Calculated properties

| formula | space group | system | method | result |
|---|---|---|---|---|
| cubic Si<sub>3</sub>Sn | No. 221 | - | SevenNet-0 (machine-learned potential) | V/N 18.1 Å3/atom |
| γ-TiAl | P4/mmm | - | HSEsol | minimum optical phonon frequency ω<sub>min</sub> at the Γ point (imaginary modes negative) 283.2 1/cm |
| hexagonal strontium gold arsenide SrAuAs | No. 187 | on the lattice of SrAuP | MS-PBEl | computed band gap 0.00 eV |
| monoclinic rubidium thallium indium oxide Rb<sub>2</sub>TlInO<sub>4</sub> | No. 10 | +2% biaxial strain in the (010) plane | HSE06 | computed band gap 2.41 eV |